First-principles data

| Compound | Space group | System | Functional | Calculated direct band gap [eV] |
|---|---|---|---|---|
| orthorhombic RbCN | Pmmn | fixed KCN cell | M06-HF | 13.13 |
| tetragonal CuGa$_{2}$AsTe$_{2}$ | I$\bar{4}$m2 | - | HISS | 1.265 |